Computed values

CuH12I4N4 in C2/m | r²SCAN+rVV10 | mean electron effective mass: 2.80 m_e
O7P2Sn in P21/c | r2SCAN meta-GGA | mean electron effective mass: 0.70 m_e
ordered Na0.5Li0.5PrTe2 in P2/m | r²SCAN+rVV10 | mean electron effective mass: 0.43 m_e
LiRbSe in P4/nmm | r²SCAN+rVV10 | mean electron effective mass: 0.29 m_e
AuClF3P in Pnma | r²SCAN+rVV10 | mean electron effective mass: 0.90 m_e
CuSe2O5 in C2/c | r²SCAN+rVV10 | mean electron effective mass: 7.00 m_e
Cl7Li3Zr in Cm | r²SCAN+rVV10 | mean electron effective mass: 6.70 m_e
Ag2F9MgRb3 in P-3m1 | r2SCAN meta-GGA | mean electron effective mass: 2.50 m_e
Cl6CsSbTl2 in R3 | r²SCAN+rVV10 | mean electron effective mass: 1.70 m_e
F6H2Pb in C2/c | r²SCAN+rVV10 | mean electron effective mass: 0.77 m_e
K2Zn2Mo3O12 in P21/c | r2SCAN meta-GGA | mean electron effective mass: 8.10 m_e
AlH6O6P3 in C2/c | r2SCAN meta-GGA | mean electron effective mass: 0.99 m_e
ordered ZnSe0.75S0.25 in P-43m | r2SCAN meta-GGA | mean electron effective mass: 0.15 m_e
Lu2MoO6 in I-42m | r2SCAN meta-GGA | mean electron effective mass: 2.90 m_e
Ag3S8Sc3Zr in R-3m | r2SCAN meta-GGA | mean electron effective mass: 1.20 m_e
Cs2GeLi2S4 in P-1 | r²SCAN+rVV10 | mean electron effective mass: 0.66 m_e
C14H16N2O8Zn in P-1 | r²SCAN+rVV10 | mean electron effective mass: 2.10 m_e
Cs2Li2ThTe4 in C2/m | r²SCAN+rVV10 | mean electron effective mass: 0.71 m_e
AcO6Ra2Ru in R-3 | r2SCAN meta-GGA | mean electron effective mass: 1.10 m_e
TlScSe4 in P4/nbm | r²SCAN+rVV10 | mean electron effective mass: 0.44 m_e
Cl2IIn in C2/m | r²SCAN+rVV10 | mean electron effective mass: 1.10 m_e
CO8Rb3V in Cm | r2SCAN meta-GGA | mean electron effective mass: 13.00 m_e
Cl7InK2Sn2 in Imm2 | r²SCAN+rVV10 | mean electron effective mass: 0.41 m_e
AcCsF6Rb2 in C2/m | r2SCAN meta-GGA | mean electron effective mass: 0.55 m_e